First-principles data

amorphous HfO2 with 6.7 OH per nm², surface Hf atom (bonded to 6 O, and to Cl of the adsorbate; 3.1 Å below the adsorbate-free surface's top heavy atom) beside the adsorbed product of the step O-H* + TaCl5 → O-TaCl4* + HCl, coverage 0.84 per nm² by HSE06 ΔSCF on r²SCAN+rVV10 geometries (remark: its lab check passed, but had no case like this; one small patch, and a learned potential made the glass; its calibration, in a metal, may not carry over; the product may have lower forms; less sure for a transition metal in a compound) => Hf 4f7/2 BE (vs. E_vac of the adsorbate-free surface, one-point calibration to experiment) 21.08 eV